First-principles data

Formula & Theory & Lattice energy relative to the quartz form [kJ/mol per T] \\
\hline
zeolitic SiO$_2$ (IZA code LAU) under 4 bar at 365 K & PBE-D3(BJ) & 11.5 \\